Calculated properties

With optB88-vdW//rev-vdW-DF2, we obtain for *CH2C(CH2)NH → *CH2C(CH2)N + *H on NiSi2(111) (Si-terminated) (remark: the same calculation in rev-vdW-DF2 missed its lab check) a reaction barrier measured from the adsorbed reactant of 1.39 eV.

With rev-vdW-DF2, we obtain for the reaction Al(CH3)F* → AlF* + CH3* on Al-terminated Al3Ti(110) (remark: this method missed its lab check; the top lies below the separated reactants or products) a reaction barrier measured from the adsorbed reactant of 0.53 eV.

Calculations on the reaction H2* → 2 H* on Si-terminated CoSi2(111) precovered with 2.0 Co(Cp) per nm² (1.49 nm² surface supercell) with RPBE//rev-vdW-DF2 yield a reaction barrier measured from the adsorbed reactant of 1.11 eV, an ETS − E(separately adsorbed products) of 1.38 eV and a transition-state energy relative to the gas-phase reactant of 1.13 eV.

With r²SCAN+rVV10//rev-vdW-DF2, we obtain for OH* → H* + O* on Ru(10-11) (remark: the same calculation in rev-vdW-DF2 missed its lab check) a reaction barrier measured from the adsorbed reactant of 0.83 eV.

Calculations on CH2CHCCH(ads) → CHCHCCH(ads) + H(ads) on Al-terminated θ-phase CuAl2(001) with rev-vdW-DF2 (remark: this method missed its lab check) yield a reaction barrier measured from the adsorbed reactant of 0.94 eV and a transition-state energy relative to the gas-phase reactant of -1.71 eV.

Calculations on the reaction SiO* → O* + Si* on Mo/Si-terminated tetragonal MoSi2(110) with optB88-vdW//rev-vdW-DF2 (remark: the same calculation in rev-vdW-DF2 missed its lab check) yield a reaction barrier measured from the adsorbed reactant of 0.29 eV and a transition-state energy relative to the gas-phase reactant of -2.04 eV.

With rev-vdW-DF2, we obtain for the reaction IrO(Cp)* → IrO* + (Cp)* on Ir(111) (remark: this method missed its lab check) a reaction barrier measured from the adsorbed reactant of 0.51 eV.

With r²SCAN+rVV10//rev-vdW-DF2, we obtain for the elementary step CH3N(CH3)CHC(CH3)(O)O* + * → CH3N(CH)CH3* + CH3C(O)O* on Cu(111) (remark: the same calculation in rev-vdW-DF2 missed its lab check) a reaction barrier measured from the adsorbed reactant of 0.61 eV.

Calculations on TaBr4* + NH3* formation from Ta(NH3)Br4* on the (10-11) plane of ε-TaN with a terminating N layer with rev-vdW-DF2 (remark: this method missed its lab check) yield a reaction barrier measured from the adsorbed reactant of 1.24 eV.

With r²SCAN+rVV10//rev-vdW-DF2, we obtain for the reaction RhCp(CO)2* → Rh(CO)2* + (Cp)* on Rh(111) precovered with 5.1 O per nm² (1.57 nm² surface supercell) (remark: the same calculation in rev-vdW-DF2 missed its lab check on clean surfaces' barriers; a lower path may have been missed; DFT didn't follow the whole path; the slab's lower magnetic state isn't used) a reaction barrier measured from the adsorbed reactant of 1.47 eV and a transition-state energy relative to the gas-phase reactant of -1.75 eV.

Calculations on *(CH3)3CNH2 → *(CH3)3CNH + *H on Al3Ta(110) (Al-terminated) with rev-vdW-DF2 (remark: this method missed its lab check) yield a reaction barrier measured from the adsorbed reactant of 1.19 eV and a transition-state energy relative to the gas-phase reactant of 0.02 eV.

Calculations on the reaction Ni(tmeda)Cl2* → Ni(CH3N(CH3)CH2CHN(CH3)CH3)Cl2* + H* on Al/Ni-terminated NiAl(110) (tmeda: tetramethylethylenediamine) with r²SCAN+rVV10//rev-vdW-DF2 (remark: the same calculation in rev-vdW-DF2 missed its lab check; may be bound too weakly, as this method favours another spin) yield a reaction barrier measured from the adsorbed reactant of 2.26 eV and a transition-state energy relative to the gas-phase reactant of 0.82 eV.

Calculations on the reaction SiH2I2* → SiH2I* + I* on Si-terminated PtSi(011) (axes b < a < c) precovered with 6.3 Cl per nm² (1.58 nm² surface supercell) with RPBE//rev-vdW-DF2 (remark: the surface itself rearranges; the barrier may be too high, as the path starts above the reactants' lowest state; the layer rearranges into a higher form than its reference, and a lower one may exist; the reactant is unbound in this method, so this means little) yield a reaction barrier measured from the adsorbed reactant of 2.82 eV.

Calculations on SiBr2Cl2(ads) → SiBr2Cl(ads) + Cl(ads) on C54-TiSi2(131) (Si/Ti termination, a < b < c) with optB88-vdW//rev-vdW-DF2 (remark: the same calculation in rev-vdW-DF2 missed its lab check; it probably has a faster way to split) yield a reaction barrier measured from the adsorbed reactant of 0.01 eV and a transition-state energy relative to the gas-phase reactant of -0.96 eV.

With rev-vdW-DF2, we obtain for the formation of MoO2(HCl)(NH)Cl* from MoO2(NH2)Cl2* on the Mo/N-terminated (001) surface of β-Mo2N (remark: this method missed its lab check) a reaction barrier measured from the adsorbed reactant of 1.44 eV.

Calculations on the surface reaction CH3CH_ads → CH3C_ads + H_ads on TiN(100), N/Ti termination with rev-vdW-DF2 (remark: this method missed its lab check) yield a reaction barrier measured from the adsorbed reactant of 1.02 eV.

Calculations on the reaction cyclo[CH(SiI)CHCHCHCH]* → cyclo[CH(Si)CHCHCHCH]* + I* on Si-terminated TiSi(210) (axes b < c < a) with r²SCAN+rVV10//rev-vdW-DF2 (remark: the same calculation in rev-vdW-DF2 missed its lab check) yield a reaction barrier measured from the adsorbed reactant of 0.86 eV.

Calculations on the reaction SiHOC(CH3)(CHC(CH3)(O))* → acac* + SiH* on Ru/Si-terminated CsCl-type RuSi(110) (acac: acetylacetonate) with RPBE//rev-vdW-DF2 (remark: close to its periodic image, so may depend on the cell's size) yield a reaction barrier measured from the adsorbed reactant of 1.04 eV.

With r²SCAN+rVV10//rev-vdW-DF2, we obtain for the splitting of Ru(C2H5)F4* into RuF4* and C2H5* on the RuAl(100) surface with aluminum as the outermost layer (remark: the same calculation in rev-vdW-DF2 missed its lab check; only an estimate, as no saddle converged) a reaction barrier measured from the adsorbed reactant of 1.61 eV.

Calculations on Ti(C2H5)Br3* decomposition to TiBr3* + C2H5* on an Al-terminated γ-TiAl(110) slab with RPBE//rev-vdW-DF2 yield a reaction barrier measured from the adsorbed reactant of 0.63 eV.

Calculations on the reaction CCCC* → 2 C2* on Mo(321) with RPBE//rev-vdW-DF2 yield a reaction barrier measured from the adsorbed reactant of 0.19 eV.

Calculations on the reaction Ni(cyclo[C(CHCH3)CHCHCHCH])(EtCp)* → Ni(EtCp)* + cyclo[C(CHCH3)CHCHCHCH]* on Ni-terminated δ-Ni2Si(100) (axes b < a < c) with optB88-vdW//rev-vdW-DF2 (remark: the same calculation in rev-vdW-DF2 missed its lab check; the saddle has no imaginary mode on a rigid slab; the barrier may be too low, as DFT didn't follow the whole path) yield a reaction barrier measured from the adsorbed reactant of 0.56 eV.

With rev-vdW-DF2, we obtain for the reaction AlI3* → AlI2* + I* on Al/Co-terminated CoAl(110) (remark: this method missed its lab check; an adsorbate has partly split; it probably has a faster way to split) a reaction barrier measured from the adsorbed reactant of 0.13 eV.

With r²SCAN+rVV10//rev-vdW-DF2, we obtain for the reaction SiH* → H* + Si* on Si-terminated HfSi(210) (axes b < c < a) (remark: the same calculation in rev-vdW-DF2 missed its lab check) a reaction barrier measured from the adsorbed reactant of 0.29 eV.

Calculations on the elementary step CH3NC* → CH2NC* + H* on the Si-terminated (011) surface of MnP-type RhSi (axes b < a < c) with r²SCAN+rVV10//rev-vdW-DF2 (remark: the same calculation in rev-vdW-DF2 missed its lab check) yield a reaction barrier measured from the adsorbed reactant of 1.31 eV.

Calculations on the surface reaction CH3CCHCCH3_ads → CH3CCHCCH2_ads + H_ads on IrAl(110), Al/Ir termination with RPBE//rev-vdW-DF2 yield a reaction barrier measured from the adsorbed reactant of 1.30 eV.

With r²SCAN+rVV10//rev-vdW-DF2, we obtain for the reaction OSiO(a) → SiO(a) + O(a) on IrSi(011), Si termination, b < a < c axis convention (remark: the same calculation in rev-vdW-DF2 missed its lab check) a reaction barrier measured from the adsorbed reactant of 1.47 eV.

With optB88-vdW//rev-vdW-DF2, we obtain for the reaction Si(CH3)3(N(C(CH3)(NCH(CH3)2))(CH(CH3)2))* → iPr-amd* + Si(CH3)3* on Co(0001) (iPr-amd: N,N'-diisopropylacetamidinate) (remark: the same calculation in rev-vdW-DF2 missed its lab check) a reaction barrier measured from the adsorbed reactant of 1.65 eV and a transition-state energy relative to the gas-phase reactant of 0.45 eV.